According to TM, GeMo$_6$Si (No. 200) has a V/N of 14.8 Å³/atom.

At the HSE06 level, HfSi$_7$ (No. 225) shows a calculated VBM–CBM gap of 0.00 eV.

At the r2SCAN+D3(BJ) level, AsCu$_4$ (No. 87) (+2.4% [110] uniaxial strain) shows an average DOS within approximately ±0.2 eV of the Fermi level of 0.283 states/eV per atom, a ΔE vs. the undeformed cell of 2.173 meV atom⁻¹ and an axial stress under uniaxial loading (tensile positive) of 2.198 GPa.

At the HSE06 level, Ru$_3$SiZn$_2$ (No. 65) (remark: without LO-TO splitting) shows a highest optical phonon frequency at Γ of 392 cm⁻¹.

According to HSE06, As$_4$Ga$_2$MgSn (No. 121) has a V/N of 25.2 Å³/atom.

According to PBEsol, Ag2CdGeTe2Se2 (C2) (remark: without LO-TO splitting) has a highest optical phonon frequency at Γ of 248 cm⁻¹.

According to PBEsol, Al$_6$AsP$_2$Sb$_3$ (No. 156) (+1.5% (11$\bar{2}$0) biaxial strain) has a ΔE vs. the undeformed cell of 4.574 meV atom⁻¹ and an average in-plane stress (tensile positive) of 1.938 GPa.

At the r2SCAN0+SOC level, F$_6$INa (No. 148) shows a calculated VBM–CBM gap of 6.04 eV.

At the HSEsol level, GaIn$_3$P$_2$Sb$_2$ (No. 8) (under 2 GPa) shows a calculated VBM–CBM gap of 0.38 eV.

According to PBEsol+U, OSc$_2$Ti (No. 194) has a V/N of 15.8 Å³/atom.

At the r2SCAN+D3(BJ)-ATM level, Zr2Ta2Rh (I4/mmm) shows a ρλ along the c-axis of 18.70 10⁻¹⁶ Ω m².

According to HSE06, kesterite Ag$_2$S$_4$SiZn (+1.6% [110] uniaxial strain) has a lowest ω$_{opt}$(Γ) (< 0 if imaginary) of 35.72 cm⁻¹.

At the HSE06 level, Al$_7$Co (No. 225) (in the CoPd$_7$ lattice) (remark: doubtful) shows a lowest ω$_{opt}$(Γ) (< 0 if imaginary) of 125.7 cm⁻¹.

According to PBEsol, AlAsS$_4$ (No. 82) has a V/N of 23.3 Å³/atom.

According to optB86b-vdW, Ca5OSe4 (I-4m2) has an electron band mass of 0.34 m₀.

At the PET-OMat-S (machine-learned potential) level, PdS$_2$V (No. 166) shows a Voigt–Reuss–Hill shear modulus of 49.78 GPa, a VRH-averaged elastic modulus E of 129.6 GPa, an elastic stiffness constant C$_{11}$ of 153.9 GPa, an elastic stiffness constant C$_{12}$ of 48.50 GPa, an elastic stiffness constant C$_{13}$ of 65.79 GPa and an elastic stiffness constant C$_{33}$ of 408.9 GPa.